Formula  Space group  Theory  Result
C₁₇H₁₂O₅  P1̄, triclinic  r2SCAN+rVV10  C 2p orbital occupancy per atom 2.6; VBM-referenced center of mass of the occupied C 2p partial DOS -4.98 eV; H 1s orbital occupancy per atom 0.7; VBM-referenced center of mass of the occupied H 1s partial DOS -5.62 eV; O 2p orbital occupancy per atom 4.3; VBM-referenced center of mass of the occupied O 2p partial DOS -4.26 eV
C₁₀H₁₀O₂S₂  P2₁, monoclinic  r2SCAN+rVV10  S 3p orbital occupancy per atom 2.7; VBM-referenced center of mass of the occupied S 3p partial DOS -4.49 eV
NaFeTiS₃  P2₁/m, monoclinic  DFT (r2SCAN)  Fe 3d orbital occupancy per atom 6.5; VBM-referenced center of mass of the occupied Fe 3d partial DOS -3.00 eV; Ti 3d orbital occupancy per atom 2.7; VBM-referenced center of mass of the occupied Ti 3d partial DOS -2.72 eV; S 3p orbital occupancy per atom 4.8; VBM-referenced center of mass of the occupied S 3p partial DOS -3.59 eV
HfTaGe  Pnma, orthorhombic  DFT (r2SCAN)  Ge 4p orbital occupancy per atom 3.1; occupied Ge 4p band center relative to the Fermi level -3.28 eV
MgC₂S₂O₆F₆  R3̄, rhombohedral  r2SCAN+rVV10  F 2p orbital occupancy per atom 5.3; VBM-referenced center of mass of the occupied F 2p partial DOS -4.65 eV
Mg8Au2Sn  Cm  DFT (r2SCAN)  Au 5d orbital occupancy per atom 9.8; occupied Au 5d band center relative to the Fermi level -5.24 eV; Sn 5s orbital occupancy per atom 1.8; occupied Sn 5s band center relative to the Fermi level -7.93 eV; Sn 5p orbital occupancy per atom 4.5; occupied Sn 5p band center relative to the Fermi level -2.95 eV
Sc2Ir5AlB2  P4/mbm  DFT (r2SCAN)  Sc 3d orbital occupancy per atom 1.8; occupied Sc 3d band center relative to the Fermi level -3.18 eV; Ir 5d orbital occupancy per atom 7.9; occupied Ir 5d band center relative to the Fermi level -3.80 eV; Al 3p orbital occupancy per atom 2.4; occupied Al 3p band center relative to the Fermi level -4.42 eV
LiFe(SeO₃)₂  I4̄2d, tetragonal  r2SCAN+U  Fe 3d orbital occupancy per atom 5.6; VBM-referenced center of mass of the occupied Fe 3d partial DOS -5.53 eV; Se 4p orbital occupancy per atom 2.1; VBM-referenced center of mass of the occupied Se 4p partial DOS -4.57 eV; O 2p orbital occupancy per atom 5.0; VBM-referenced center of mass of the occupied O 2p partial DOS -2.52 eV
Ba₂Pt₆ZnSn  C2/m, monoclinic  DFT (r2SCAN)  Ba 5p orbital occupancy per atom 6.0; occupied Ba 5p band center relative to the Fermi level -13.05 eV; Pt 5d orbital occupancy per atom 9.2; occupied Pt 5d band center relative to the Fermi level -2.73 eV; Zn 3d orbital occupancy per atom 10; occupied Zn 3d band center relative to the Fermi level -7.00 eV
CuMnTeO₆  Pc, monoclinic  r2SCAN+U  Te 5p orbital occupancy per atom 1.2; VBM-referenced center of mass of the occupied Te 5p partial DOS -6.57 eV; O 2p orbital occupancy per atom 5.0; VBM-referenced center of mass of the occupied O 2p partial DOS -3.68 eV
Li2RhSi2  R-3m  DFT (r2SCAN)  Rh 4d orbital occupancy per atom 8.5; occupied Rh 4d band center relative to the Fermi level -3.27 eV; Si 3p orbital occupancy per atom 3.0; occupied Si 3p band center relative to the Fermi level -3.79 eV
C₅H₆N₂O₅  P1̄, triclinic  r2SCAN+rVV10  N 2p orbital occupancy per atom 3.7; VBM-referenced center of mass of the occupied N 2p partial DOS -6.01 eV
C₁₁H₁₁ClN₂O₃  P1̄, triclinic  r2SCAN+rVV10  C 2p orbital occupancy per atom 2.6; VBM-referenced center of mass of the occupied C 2p partial DOS -5.33 eV; H 1s orbital occupancy per atom 0.7; VBM-referenced center of mass of the occupied H 1s partial DOS -5.52 eV; O 2p orbital occupancy per atom 4.1; VBM-referenced center of mass of the occupied O 2p partial DOS -5.02 eV
C₁₆H₁₄N₂OS₂  C2, monoclinic  r2SCAN+rVV10  N 2p orbital occupancy per atom 3.5; VBM-referenced center of mass of the occupied N 2p partial DOS -3.49 eV; S 3p orbital occupancy per atom 3.8; VBM-referenced center of mass of the occupied S 3p partial DOS -2.77 eV
La₂Rh₂Ag  Immm, orthorhombic  DFT (r2SCAN)  La 5d orbital occupancy per atom 2.1; occupied La 5d band center relative to the Fermi level -2.46 eV; La 4f orbital occupancy per atom 0.2; occupied La 4f band center relative to the Fermi level -2.04 eV; Rh 4d orbital occupancy per atom 8.4; occupied Rh 4d band center relative to the Fermi level -2.27 eV
Rh₄PtGa₅  P4/mmm, tetragonal  DFT (r2SCAN)  Rh 4d orbital occupancy per atom 8.4; occupied Rh 4d band center relative to the Fermi level -3.13 eV; Pt 5d orbital occupancy per atom 9.0; occupied Pt 5d band center relative to the Fermi level -4.10 eV; Ga 4s orbital occupancy per atom 1.0; occupied Ga 4s band center relative to the Fermi level -8.19 eV
CaPd3B  Cmcm  DFT (r2SCAN)  Pd 4d orbital occupancy per atom 9.3; occupied Pd 4d band center relative to the Fermi level -3.50 eV; B 2p orbital occupancy per atom 2.6; occupied B 2p band center relative to the Fermi level -4.27 eV
BaSn2P2  P42mc  r2SCAN+rVV10  Ba 5p orbital occupancy per atom 6.0; VBM-referenced center of mass of the occupied Ba 5p partial DOS -13.62 eV; Sn 5s orbital occupancy per atom 1.3; VBM-referenced center of mass of the occupied Sn 5s partial DOS -7.66 eV; Sn 5p orbital occupancy per atom 2.5; P 3p orbital occupancy per atom 4.1
La₃Sn₄  Cmcm, orthorhombic  DFT (r2SCAN)  La 5d orbital occupancy per atom 2.1; occupied La 5d band center relative to the Fermi level -1.71 eV; La 4f orbital occupancy per atom 0.1; occupied La 4f band center relative to the Fermi level -1.25 eV; Sn 5s orbital occupancy per atom 1.4; occupied Sn 5s band center relative to the Fermi level -7.03 eV
Sc₃Ir₃Ge₂B  P6̄2m, hexagonal  DFT (r2SCAN)  Sc 3d orbital occupancy per atom 1.9; occupied Sc 3d band center relative to the Fermi level -2.77 eV; Ir 5d orbital occupancy per atom 7.9; occupied Ir 5d band center relative to the Fermi level -3.43 eV; Ge 4s orbital occupancy per atom 1.4; occupied Ge 4s band center relative to the Fermi level -9.51 eV
Pb3Sb2Te2S4  R-3m  r2SCAN+rVV10  Te 5s orbital occupancy per atom 1.9; VBM-referenced center of mass of the occupied Te 5s partial DOS -11.23 eV; Te 5p orbital occupancy per atom 4.2; VBM-referenced center of mass of the occupied Te 5p partial DOS -2.73 eV; S 3p orbital occupancy per atom 4.7; VBM-referenced center of mass of the occupied S 3p partial DOS -2.98 eV
C12H30N2O14  P-1  r2SCAN+rVV10  C 2p orbital occupancy per atom 2.8; VBM-referenced center of mass of the occupied C 2p partial DOS -4.99 eV; H 1s orbital occupancy per atom 0.7; VBM-referenced center of mass of the occupied H 1s partial DOS -5.19 eV; O 2p orbital occupancy per atom 4.5; VBM-referenced center of mass of the occupied O 2p partial DOS -3.76 eV
BaCuP  P2₁3, cubic  DFT (r2SCAN)  Ba 5p orbital occupancy per atom 6.0; VBM-referenced center of mass of the occupied Ba 5p partial DOS -13.53 eV; Cu 3d orbital occupancy per atom 9.8; VBM-referenced center of mass of the occupied Cu 3d partial DOS -2.78 eV; P 3p orbital occupancy per atom 4.7; VBM-referenced center of mass of the occupied P 3p partial DOS -2.54 eV
AgGa₄Al₃  C2/m, monoclinic  DFT (r2SCAN)  Al 3p orbital occupancy per atom 2.0; occupied Al 3p band center relative to the Fermi level -4.46 eV